DFT results

At the PBE level, Pb3Cd3Se2STe3 (Cm) (remark: doubtful: the gap is so narrow that the bands may be inverted) shows a hole effective mass (harmonic mean over directions) of 0.463 m0.
At the PBEsol level, BaPbSr₂Hf₄O₁₂ (I4/mmm) (remark: doubtful) shows a hole effective mass (harmonic mean over directions) of 1.387 m0.
At the r²SCAN level, TiBr2Cl2 (C2) (remark: doubtful) shows a hole effective mass (harmonic mean over directions) of 1.755 m0.
According to PBEsol, Sr5CdO6 (Pmmm) (remark: doubtful) has a hole effective mass (harmonic mean over directions) of 1.232 m0.
At the LDA level, In₂SiGeO₇ (Imma) shows a hole effective mass (harmonic mean over directions) of 4.059 m0.
According to PBE+D3(BJ), Nb₂O₅ (P2₁/m) (remark: doubtful) has a hole effective mass (harmonic mean over directions) of 3.719 m0.
At the r²SCAN level, LaLuSc₂Al₄O₁₂ (C2/m) shows a hole effective mass (harmonic mean over directions) of 1.544 m0.
According to rev-vdW-DF2, a two-dimensional crystal of BAs (P3m1) (2 layers thick) (remark: doubtful) has a hole effective mass (harmonic mean over directions) of 0.341 m0.
At the rev-vdW-DF2 level, a two-dimensional crystal of Ga₂TeS (R3m) (1-layer) shows a hole effective mass (harmonic mean over directions) of 0.175 m0.
According to PBEsol, Cd₃ZnTeSe₃ (Amm2) has a hole effective mass (harmonic mean over directions) of 0.147 m0 and a Cd₃ZnTe₄–Cd₃ZnSe₄ mixing energy (Amm2 endmembers as reference) of -2.060 meV per atom.
At the r2SCAN+D3(BJ) level, MoSeTe (R3m) shows a hole effective mass (harmonic mean over directions) of 1.063 m0.
According to PBE+D3(BJ), a two-dimensional crystal of Sn₃GeSSe₇ (Pm) (2 layers thick) has a hole effective mass (harmonic mean over directions) of 0.320 m0.
According to PBE+D3(BJ), MgCd₂Te₃ (Cm) has a hole effective mass (harmonic mean over directions) of 0.207 m0.
At the PBE level, CSiO₄ (P321) shows a hole effective mass (harmonic mean over directions) of 1.753 m0 and a maximum zone-centre phonon frequency ω_max of the modelled cell of 1347 cm^-1.
At the RPBE+D3 level, a two-dimensional crystal of Sb₂O₂BrI (P4mm) (2 layers thick) shows a hole effective mass (harmonic mean over directions) of 0.453 m0.
At the rev-vdW-DF2 level, a two-dimensional crystal of CdMnCl₄ (C2/m) (1-layer) (remark: doubtful) shows a hole effective mass (harmonic mean over directions) of 1.452 m0.
According to PBEsol, N-phase NaNbO₃ (remark: doubtful) has a hole effective mass (harmonic mean over directions) of 3.334 m0.
At the PBE level, BaNb2O6 (P-31m) shows a hole effective mass (harmonic mean over directions) of 1.153 m0, a G_Hill of 32.86 GPa, a modulus of elasticity (Hill average) of 87.51 GPa, a second-order elastic constant C11 of 196.2 GPa, a second-order elastic constant C12 of 110.5 GPa and a second-order elastic constant C13 of 43.55 GPa.
According to mBJ, LuInAl₂O₆ (R3) has a hole effective mass (harmonic mean over directions) of 2.843 m0.
According to PBE, Li₄Zn₄As₃P (P4̄3m) has a hole effective mass (harmonic mean over directions) of 0.136 m0 and a LiZnP–LiZnAs mixing energy (F4̄3m endmembers as reference) of 3.697 meV per atom.
At the AM05 level, Cs₃KAg₄O₄ (Imm2) (remark: doubtful) shows a hole effective mass (harmonic mean over directions) of 2.692 m0.
According to r2SCAN+D4, In₆TeSSe₄ (Cm) has a hole effective mass (harmonic mean over directions) of 0.216 m0.
According to r²SCAN, ScInSi₂O₇ (C2) has a hole effective mass (harmonic mean over directions) of 2.430 m0.
According to r2SCAN+D3(BJ), a sheet of BiSbSTe2 (R3m) (2 layers) has a hole effective mass (harmonic mean over directions) of 0.349 m0.